Compound & System & Functional & Remark & Result \\
\hline
conversion of adsorbed (CH$_3$)$_3$CNH$_2$ and adsorbed oxygen into adsorbed CH$_3$C(CH$_2$)(CH$_3$)NH$_2$ and adsorbed OH on Ru(0001) & - & rev-vdW-DF2 & not checked against measurements & ΔE$_{rxn}$ (species adsorbed separately) 0.42 eV \\
clean Mo(110) surface & reaction [C2H5O]* + Mo(NtBu)2(NMe2)2 → NMe2* + [C2H5O]Mo(NtBu)2(NMe2) (Mo(NtBu)2(NMe2)2 = bis(tert-butylimido)bis(dimethylamido)molybdenum) at a full inhibitor layer of ethanol (bound by EtOH → C2H5O* + ½ H2; 5.9 per nm²), cell footprint 1.54 nm² & optB88-vdW//r2SCAN+rVV10 & not checked against measurements; the separated products may be too high & reaction energy from the separated reactants to the separated products 1.34 eV \\